Compound & Case & Theory & Remark & Th–V pair migration energy along [-101] (Ir sites) [eV] & Th–V pair migration energy along [1-21] (Ir sites) [eV] \\
\hline
Th diffusion along the Ir(111)/Ta-terminated WC-type TaN(0001) coincidence interface & matched at 16:13 surface cells, rotated by 13.9°, TaN strained by 2.7% and 2.7% & GGA-PBEsol & the same calculation in r2SCAN missed its lab check; an idealized interface & 2.76 & 2.76 \\